DFT results

According to GLLB-SC, a sheet of Mo4SeS3Te4 has an electron effective mass m* of 0.66 m0.
According to PBE, a neutral H interstitial in rutile MgF2 [P42/mnm] (24-atom cell, F-rich) has a defect formation energy of 3.14 eV.
At the PBE level, the $\mathrm{Sc_{Hf}}$ defect (site 1 of 2) in ordered Hf$_{0.75}$Zr$_{0.25}$O$_{2}$ [Pmm2] (1/6 substitution) (remark: doubtful: it includes the strain energy of another functional's geometry) shows an energy of substitution of 2.93 eV.
At the r2SCAN+D4 level, the neutral $\mathrm{F_{i}}$ defect in Ca3 Cl2 Cu2 O4 [I4/mmm] (44-atom simulation cell, with respect to the elemental phases) (remark: doubtful: it includes the strain energy of another functional's geometry) shows a defect formation energy of -1.77 eV.